When Sc2SnTe5 in C2/m is calculated with r2SCAN+rVV10 (remark: the magnetic order is undecided), the largest atomic moment is 0.11 μB, the magnetisation is 0.00 T and the size of the spin polarisation at Fermi level is 18 %.
We ran r2SCAN meta-GGA on Sr3YFeN4 in P-6c2, No. 188 and found that its formation energy is -0.72 eV per atom.